Computed values

Crystal; Symmetry; System; Theory; Remark; Result
In2Ga3N5; R3m; biaxially strained by +2% in the (0001) plane; SevenNet-l3i5+D3(BJ) (machine-learned potential); -; "energy relative to the unstrained structure 10.19 meV atom⁻¹; average in-plane stress (σxx + σyy)/2 (tensile > 0) 6.007 GPa"
Bi4S3Te3; R3m; under uniaxial strain of -2% in the [1-100] direction; PET-MAD-S 1.6+D3(BJ) (machine-learned potential); -; "energy relative to the unstrained structure 2.167 meV atom⁻¹; tension-positive uniaxial stress -1.124 GPa"
KAlRu2O6; Imm2; +1% biaxial strain in the (001) plane, other dimensions held; MACE-MPA-0 (machine-learned potential); -; "energy relative to the unstrained structure 2.600 meV atom⁻¹; average in-plane stress (σxx + σyy)/2 (tensile > 0) 3.662 GPa"
SnGe9Si6; P3m1; +2.4% biaxial strain in the (0001) plane; PBE; -; "energy relative to the unstrained structure 13.09 meV atom⁻¹; average in-plane stress (σxx + σyy)/2 (tensile > 0) 3.627 GPa"
Mn6SnGeC2; P4/mmm; -4.5% (001) biaxial strain, out-of-plane dimension fixed; PET-OMat-S (machine-learned potential); -; "energy relative to the unstrained structure 71.30 meV atom⁻¹; average in-plane stress (σxx + σyy)/2 (tensile > 0) -27.25 GPa"
Cu2InAlS4; I-4; biaxially strained by +2% in the (001) plane; PBE; -; "energy relative to the unstrained structure 3.727 meV atom⁻¹; average in-plane stress (σxx + σyy)/2 (tensile > 0) 1.500 GPa"
CdCl2; R-3m; shear strain of +4.5% between the [1-100] and [0001] directions; PBEsol+D3(BJ); -; "energy relative to the unstrained structure 1.141 meV atom⁻¹; tangential stress 0.320 GPa"
layered LiCoO2; -; biaxially strained by +3% in the (0001) plane; vdW-DF2; -; "energy relative to the unstrained structure 17.17 meV atom⁻¹; average in-plane stress (σxx + σyy)/2 (tensile > 0) 9.940 GPa"
CsCl-type CsAu; -; uniaxial ε_[001] = +2.4%, ε⊥ = 0; SevenNet-l3i5+D3(BJ) (machine-learned potential); -; "energy relative to the unstrained structure 1.787 meV atom⁻¹; tension-positive uniaxial stress 0.610 GPa"
Y2ZrO5; Pnma; under uniaxial strain of +1% in the [001] direction; MACE-MPA-0 (machine-learned potential); -; "energy relative to the unstrained structure 0.568 meV atom⁻¹; tension-positive uniaxial stress 1.225 GPa"
Mo4S4SeTe3; P3m1; shear strain of +1.5% between the [11-20] and [1-100] directions; MACE-MPA-0+D3(BJ) (machine-learned potential); -; "energy relative to the unstrained structure 1.010 meV atom⁻¹; tangential stress 1.071 GPa"
In3GaPAs3; Pm; biaxially strained by +1.2% in the (100) plane; PET-MAD-S 1.6+D3(BJ) (machine-learned potential); -; "energy relative to the unstrained structure 1.847 meV atom⁻¹; average in-plane stress (σxx + σyy)/2 (tensile > 0) 0.940 GPa"
LaCN2Cl; P2_1/m; +4.5% (001) biaxial strain, out-of-plane dimension fixed; PBEsol; -; "energy relative to the unstrained structure 40.00 meV atom⁻¹; average in-plane stress (σxx + σyy)/2 (tensile > 0) 8.226 GPa"
YAlO3; R-3c; biaxially strained by +1.5% in the (0001) plane; PET-OMat-S (machine-learned potential); -; "energy relative to the unstrained structure 6.707 meV atom⁻¹; average in-plane stress (σxx + σyy)/2 (tensile > 0) 6.785 GPa"
Hf2TiSnO8; Immm; uniaxial ε_[010] = +1.5%, ε⊥ = 0; SevenNet-l3i5 (machine-learned potential); -; "energy relative to the unstrained structure 3.108 meV atom⁻¹; tension-positive uniaxial stress 5.375 GPa"
Ta2W2CN; P2/m; under uniaxial strain of -0.75% in the [100] direction; MACE-MPA-0 (machine-learned potential); -; "energy relative to the unstrained structure 0.703 meV atom⁻¹; tension-positive uniaxial stress -2.282 GPa"
Ge2Si; P3m1; uniaxial ε_[11-20] = +2%, ε⊥ = 0; Tersoff (force field); -; "energy relative to the unstrained structure 4.322 meV atom⁻¹; tension-positive uniaxial stress 3.156 GPa"
ThGeSe; I4/mmm; under uniaxial strain of +2.4% in the [100] direction; r²SCAN; -; "energy relative to the unstrained structure 5.748 meV atom⁻¹; tension-positive uniaxial stress 3.168 GPa"
hexagonal diamond Si; P63/mmc; +2.4% biaxial strain in the (0001) plane; SevenNet-0 (machine-learned potential); -; "energy relative to the unstrained structure 12.77 meV atom⁻¹; average in-plane stress (σxx + σyy)/2 (tensile > 0) 3.978 GPa"
chalcopyrite CuGaSe2; I-42d; biaxially strained by +0.75% in the (001) plane; LDA; -; "energy relative to the unstrained structure 0.635 meV atom⁻¹; average in-plane stress (σxx + σyy)/2 (tensile > 0) 0.668 GPa"
IrRh2Al3; C2/m; -3.6% (001) biaxial strain, out-of-plane dimension fixed; PBEsol; doubtful; energy relative to the unstrained structure 64.61 meV atom⁻¹
CsYCdSe3; Cmcm; biaxially strained by -2% in the (010) plane; PBE; -; "energy relative to the unstrained structure 5.961 meV atom⁻¹; average in-plane stress (σxx + σyy)/2 (tensile > 0) -1.419 GPa"
MgZnO2; P3m1; biaxially strained by +1% in the (0001) plane; PET-OMAD-S (machine-learned potential); -; "energy relative to the unstrained structure 1.359 meV atom⁻¹; average in-plane stress (σxx + σyy)/2 (tensile > 0) 1.808 GPa"
ScMg2Se3F; P-6m2; -1.5% biaxial strain in the (0001) plane; rSCAN; -; "energy relative to the unstrained structure 5.265 meV atom⁻¹; average in-plane stress (σxx + σyy)/2 (tensile > 0) -3.060 GPa"
Li2TiSiO5; P4/nmm; +1.5% biaxial strain in the (001) plane, other dimensions held; rigid-ion Morse (force field); doubtful: it relaxed to a cell whose proportions differ from the given one's by over 8%; "energy relative to the unstrained structure 5.562 meV atom⁻¹; average in-plane stress (σxx + σyy)/2 (tensile > 0) 5.876 GPa"
Ga2AlAs3; P-4m2; biaxially strained by +3% in the (110) plane; GFN1-xTB (tight binding); -; "energy relative to the unstrained structure 9.520 meV atom⁻¹; average in-plane stress (σxx + σyy)/2 (tensile > 0) 2.083 GPa"
Hf2TiGeO8; P2; under uniaxial strain of +0.75% in the [001] direction; r²SCAN; -; "energy relative to the unstrained structure 0.206 meV atom⁻¹; tension-positive uniaxial stress 0.871 GPa"
In2Al3P2As3; Cm; uniaxial ε_[001] = +2.4%, ε⊥ = 0; PBE; -; "energy relative to the unstrained structure 5.408 meV atom⁻¹; tension-positive uniaxial stress 2.915 GPa"
Pb2SeTe; P4/mmm; uniaxial ε_[110] = +1.5%, ε⊥ = 0; PBE; -; "energy relative to the unstrained structure 2.326 meV atom⁻¹; tension-positive uniaxial stress 1.481 GPa"
ZrSe2; -; sheet, +1.2% uniaxial strain along a shortest lattice vector; PBEsol; -; "energy relative to the unstrained structure 1.099 meV atom⁻¹; uniaxial membrane stress (negative in compression) 0.758 N/m"
InGaAlP3; P3m1; biaxially strained by -2% in the (0001) plane; PBE; doubtful: it includes the strain energy of another functional's geometry; energy relative to the unstrained structure 24.93 meV atom⁻¹
Cd4Se3Te; P3m1; under uniaxial strain of -1.5% in the [0001] direction; bond-order (force field); -; "energy relative to the unstrained structure 1.331 meV atom⁻¹; tension-positive uniaxial stress -0.971 GPa"